Calculated properties

Compound, Space group, Case, Method, Remark, Result
clean Ru(0001) compared with amorphous SiO2 with an OH density of 4.1 nm⁻², -, "initial uptake of MoCl5 after the inhibitor bis(dimethylamino)dimethylsilane (100 Pa; a layer with a one-molecule gap in each cell wherever it stays), precursor at 10 Pa", transition-state theory on rev-vdW-DF2//r2SCAN+rVV10 (no better than guessing on published processes), "this method missed its lab check on sticking probabilities; first steps on ideal surfaces, not a film's selectivity; one patch of a glass that a learned potential made; the slab has a lower form; this approach missed its lab check on selectivity; uptake on Ru(0001) is rough", log10 of the Ru(0001)/SiO2 uptake rate ratio at 250 °C 6.9
interstitial O in a heterostructure of monoclinic ZrO2(010) between TiN(001) electrodes, -, "2.1 Å from the electrode's outer plane at interface 2, 9.2×10¹³ per cm²", HSE06, one site in one model; the defect moves or rebonds away from this site, electrons donated by the defect to the electrode (Bader) -0.63; charge state of the O atom by Bader charge partitioning -1.40 e
the asymmetric 40.5° grain boundary (5 -14 3)/(-5 -13 6) (Σ23) in fcc Au, -, -, r²SCAN, -, V_xs/A 0.38 Å; minimum Au–Au separation 2.68 Å
bare TiN (100) substrate, -, "surface Ti atom (bonded to 5 N, and to Si of the adsorbate; 0.1 Å below the adsorbate-free surface's top heavy atom) beside reacted SiCl4 (split into Cl3Si (on Ti) and Cl (on Ti)), coverage 0.86 per nm²", r2SCAN ΔSCF on r2SCAN+rVV10 geometries, "its lab check passed, but had no case like this; its calibration, in a metal, may not carry over; other products may be lower", binding energy E_b of the titanium 2p3/2 level with respect to the Fermi energy after calibration to one experimental line 454.77 eV
Al(acac)(CH3)2 on the Ru(0001) surface, -, acac: acetylacetonate, r2SCAN+rVV10//rev-vdW-DF2, "the same calculation in rev-vdW-DF2 missed its lab check; a pose with a barely broken bond is lower; some starts fell apart, so it may be short-lived", "E_ad (negative = bound) -2.79 eV; formation energy ΔE_f with respect to solid aluminum and gaseous CH4, H2O and H2 2.58 eV"
"H/RhAl(110), CsCl-type substrate, one adsorbed H atom per cell", -, 100 Å² surface cell, LAK + Boltzmann transport, the same calculation in r2SCAN missed its lab check on pure metals; a wider cell would probably scatter more, "surface diffuseness 1 − p (0 = fully specular) 0.105; one surface's contribution to (ρ − ρ_0)d in a thick film, averaged over all current directions 3.07 μΩ cm nm; resistivity size-effect coefficient per surface, Δρ × t, thick-film limit, transport along [001] 1.88 μΩ cm nm; resistivity size-effect coefficient per surface, Δρ × t, thick-film limit, transport along [1-10] 4.46 μΩ cm nm; non-specular (diffuse) scattering cross section per defect 0.5 Å²; excess ρ·t over the clean surface for a normalized defect density of 1 nm⁻² 0.15 μΩ cm nm"
InGaZnO4 in the amorphous phase, -, "Zn atom (bonded to 4 O; 2.60 Å from the defect) at interstitial H (charge -1; as a hydroxyl; nearest metals Ga at 2.6 Å, Zn at 2.6 Å, Zn at 2.7 Å, In at 3.0 Å and Ga at 3.2 Å)", r²SCAN, "not checked against measurements; a learned potential made the glass; it may ionize in a larger cell; metals trap two of the electrons, and in HSE06 such forms are almost never as stable as charge +1; includes a lasting rearrangement of the glass; without the cell's charged background, about 0.2 eV higher per unit of positive charge; with the core hole its sign may differ", "initial-state zinc 1s core-electron binding energy minus its mean value in the film without defects -0.19 eV; initial-state contribution to the Zn 1s binding energy shift, referenced to the same atom with no defect present -0.09 eV"
"GaMe3 adsorbed on fluorinated monoclinic HfO2(001), with 7.6 bridging F per nm²", -, "coverage 0.95 per nm², intact", r2SCAN+rVV10, "one of several forms of this termination; the surface is metastable, as it has a lower form", shortest C_ads–Hf_surf bond distance 2.51 Å; shortest Ga_ads–O_surf bond distance 2.02 Å; largest Δr(Ga–C) upon adsorption 0.156 Å
diamond cubic Si, Fd-3m, "Zn on Si's site next to a vacancy of Si, in its lowest form at each charge", HSE06, the spin is unsure; energies and stresses disagree on it, "rate of change with pressure of E_T − E_V for the (-1/-2) level 74 meV/GPa; pressure dependence of the (-1/-2) level depth below E_C, d(E_C − E_T)/dP -92 meV/GPa"
monoclinic (P21/c) ZrO2 with N on 1.56% of the anion sites and F on 1.56% of the anion sites, -, "stress-free, Zr32O62NF cell", r2SCAN+rVV10, not checked against measurements, average ion-clamped dielectric constant ε_∞ 4.90
bare Cu(100) surface, -, "ordered monolayer of the amine C8H19N (R-NH2 → RNH2*, R = octyl)", rev-vdW-DF2, "this kind of calculation missed its lab check; at one density or more, not every molecule is bonded to the surface", "grafting density giving the lowest per-molecule energy (of 3.94, 4.51 and 5.26) 3.94 molecules/nm²"
"aqueous cleavage of the Ge-Si bond of GeH-Si at a corner of a ten-atom cage cut from silicon and capped with H, as on a (111) face, with Si elsewhere (a cluster model of SiGe) by HF2⁻", -, "3 further explicit waters, etchant at 1 mol/L, direct path with no adduct", ωB97M-V/SMD//B3LYP-D4, this method missed its lab check, "ΔE_el(separated reactants → reactant complex) -26.5 kJ/mol; electronic energy of the transition state relative to the separated reactants (Ge-F forms, Ge-Si breaks and H transfer) 124.4 kJ/mol; electronic energy of the exit-channel complex relative to the separated-reactant asymptote -17.1 kJ/mol"